When Na₂Pd₃Pb₂ (R-3m) is calculated with DFT (r2SCAN), the ΔEf is -0.30 eV/atom. We ran r2SCAN shifted to the HSE06 gap on TlSr₂YCu₂O₇ (P4/mmm) and found that its calculated optical absorption onset relative to Eg is 0.84 eV, its E_onset (direct absorption, α = 10/μm) is 3.21 eV, its linear absorption coefficient (direct transitions, 589 nm) is 0.00 per μm and its theoretical maximum power conversion efficiency of a 0.5 μm thick solar cell from direct absorption is 3.0 %. We ran r2SCAN+rVV10 on RbGdBeSe₃ (Cmcm) and found that its electron effective mass m* is 0.91 m0. We ran DFT (r2SCAN) on MnNiZn (Imm2) and found that its reflection dip wavelength λ_dip is 580 nm and its reflectivity at the bottom of the spectral dip is 42 %. We ran DFT (r2SCAN) on MnNi₆Zn₂ (Fmmm) and found that its NN Ni–Ni separation is 2.44 angstrom, its dNN(Mn–Ni) is 2.52 angstrom and its dNN(Ni–Zn) is 2.53 angstrom. We ran DFT (r2SCAN) on ScPd₂Zn₃ (P6/mmm) and found that its Im ε_inter at ħω = 0.5 eV is 53, its Im ε_inter at ħω = 0.75 eV is 30, its Im ε_inter at ħω = 1 eV is 24, its Im ε_inter at ħω = 1.25 eV is 20, its Im ε_inter at ħω = 1.5 eV is 11 and its Im ε_inter at ħω = 2 eV is 9.4. When C₁₂H₉BrN₂O (P-1) is calculated with r2SCAN+rVV10, the electron effective mass m* is 5.50 m0. We ran r2SCAN+rVV10 on Y3Se (P-6m2) and found that its electron occupation of the 4d subshell per yttrium atom is 2.0, its centroid of the occupied Y 4d PDOS (EF = 0) is -1.42 eV, its electron occupation of the 4p subshell per selenium atom is 4.6 and its centroid of the occupied Se 4p PDOS (EF = 0) is -4.26 eV. When VNi₄Al (C2/m) is calculated with DFT (r2SCAN), the C46 is -29.9 GPa. We ran DFT (r2SCAN) on Co₂SnAs (P2₁/c) and found that its Co-3d N(EF) per eV per Co atom is 0.15, its Sn-5s N(EF) per eV per Sn atom is 0.007, its Sn-5p N(EF) per eV per Sn atom is 0.026, its As-4s N(EF) per eV per As atom is 0.008 and its As-4p N(EF) per eV per As atom is 0.038. We ran r2SCAN+U on Ce3WO6Cl3 (P63/m) and found that its magnetic moment per atom is 0.23 μ_B/atom. We ran DFT (r2SCAN) on VNi₁₂In₃ (P4/mmm) and found that its mean Bader atomic volume of vanadium is 9.2 Å³, its mean Bader atomic volume of nickel is 11.9 Å³ and its mean Bader atomic volume of indium is 14.0 Å³. When Dy₄FeGa₁₂ (Im-3m) is calculated with DFT (r2SCAN), the bare Drude plasma energy is 4.08 eV, the lowest plasmon energy ħω_pl is 14.52 eV, the −ε1/ε2 at 633 nm is 0.16, the total solar absorptance of an opaque surface is 34 %, the visible light transmittance of a 10 nm film is 16 % and the average interband dielectric loss factor ε″ over the 800–2500 nm band is 53. We ran DFT (r2SCAN) on Y₂PdGe₆ (Amm2) and found that its Y-4d N(EF) per eV per Y atom is 0.33, its Pd-4d N(EF) per eV per Pd atom is 0.10, its Ge-4s N(EF) per eV per Ge atom is 0.027 and its Ge-4p N(EF) per eV per Ge atom is 0.18. When Pd₂CuAu₂ (C2/m) is calculated with DFT (r2SCAN), the average partial charge on palladium by Bader partitioning is -0.02 e, the average partial charge on copper by Bader partitioning is 0.35 e and the average partial charge on gold by Bader partitioning is -0.15 e. We ran DFT (r2SCAN) on Sc₃AgC (I4/mcm) and found that its average partial charge on scandium by Bader partitioning is 1.56 e, its average partial charge on silver by Bader partitioning is -2.30 e and its average partial charge on carbon by Bader partitioning is -2.38 e. We ran r2SCAN+rVV10 shifted to the HSE06 gap on PtS₂Cl₈ (P2₁/c) and found that its refractive index for 589 nm light polarised at an angle of 6° to the a-axis is 2.27, its nb(589 nm) is 2.40 and its refractive index at 589 nm approximately along c* is 2.40. We ran DFT (r2SCAN) on Na₄HfO₄ (P-1) and found that its electron DOS effective mass is 0.51 m0, its CB effective density of states at 300 K is 9.2e+18 per cm³, its energy separation to the next conduction band is 1.55 eV, its hole mass is 16 m0, its mdh* is 18 m0 and its effective valence band density of states (300 K) is 1.9e+21 per cm³. We ran DFT (r2SCAN) on Mg₂Ir₃Ga₂ (R-3m) and found that its Im ε_inter at ħω = 3 eV is 7.2 and its Im ε_inter at ħω = 5 eV is 7.3. We ran DFT (r2SCAN) on Ba₂EuV₂O₈ (R-3m) and found that its electron DOS effective mass is 2.6 m0, its CB effective density of states at 300 K is 1.1e+20 per cm³, its ΔE to next CB (same spin) is 0.25 eV, its absolute energy difference between the majority- and minority-spin conduction band edges is 0.12 eV, its mdh* is 43 m0 and its effective valence band density of states (300 K) is 7.1e+21 per cm³. When Pa6NpN12 (R-3) is calculated with DFT (r2SCAN), the E_above_hull is 0.0 meV atom⁻¹, the cohesive energy Ec is 7.18 eV/atom, the ρ_calc is 10.82 g/cm³ and the ΔHf (incl. SOC) is -1.954 eV/atom. We ran r2SCAN+rVV10 on LuAgTe₂ (P-42₁m) and found that its dNN(Ag–Te) is 2.85 angstrom and its dNN(Lu–Te) is 2.99 angstrom. When SrCo₃Ga₂ (P6/mmm) is calculated with DFT (r2SCAN), the atomic volume is 16.2 Å³/atom. We ran hybrid DFT (HSE06) on HfZr2Fe2Pd2As4 (Pm) and found that its calculated electronic band gap is 0.00 eV.